Calculated properties

Compound & Case & Functional & Remark & Electronic reaction energy ΔE$_r$ [eV] & Free energy change of the reaction at 200 °C, 1 bar of each gas [eV] & Free energy change of the reaction at 300 °C, 1 bar of each gas [eV] & Free energy change of the reaction at 400 °C, 1 bar of each gas [eV] \\
\hline
reaction Ru(tmm)(CO)3(g) + 3 H2(g) → Ru(s) + C2H4(g) + 3 CO(g) + 2 CH4(g) & tmm: trimethylenemethane & RPBE//rev-vdW-DF2 & this method missed its lab check, putting depositions too far uphill & -0.22 & -1.66 & -2.01 & -2.35 \\
the reaction Rh(Me-amd)(CO)2(g) + 3 O2(g) → Rh(s) + 4 CO2(g) + 2 HCN(g) + 7/2 H2(g) & Me-amd: N,N'-dimethylacetamidinate & r2SCAN+rVV10//rev-vdW-DF2 & this method missed its lab check, putting depositions too far uphill & -8.81 & -12.75 & -13.41 & -14.08 \\
reaction MoH2Cp2(g) + 20/3 O3(g) → Mo(s) + 10 CO2(g) + 6 H2(g) & - & optB88-vdW//rev-vdW-DF2 & this method missed its lab check, putting depositions too far uphill & -49.85 & -55.45 & -56.49 & -57.55 \\